r²SCAN+rVV10 predicts that the band of the rock of CH3 bonded to Si (mixed with the symmetric Si-O stretch of O bonded to two Si; the 2nd highest in wavenumber of 3 such; 2 modes per cell) at the reacting site after the step O-H* + O-SiMe2(NMe2)* → (O)2SiMe2* + HNMe2 (earlier: SiMe2(NMe2)2 binds at O-H and loses NMe2 as HNMe2) on amorphous SiO2 slab bearing 4.1 OH per square nanometer of surface (simulation cell of 1.5 nm²) (remark: one small patch, and a learned potential made the glass; the product may have lower forms) has a weight of the assigned motion in the band of 51 %.
r²SCAN+rVV10 predicts that the band of the antisymmetric Hf-Cl stretch of Cl bonded to Hf (one mode per cell) at the reacting site after the step O-H* + HfCl4 → O-HfCl3* + HCl on OH/H-terminated Si(100)-(2×1) (one of each per dimer, all OH on the same side of the dimer row) (simulation cell of 1.2 nm²) (remark: the product may have lower forms; less sure, as it couples to atoms that were held) has a weight of the assigned motion in the band of 77 %.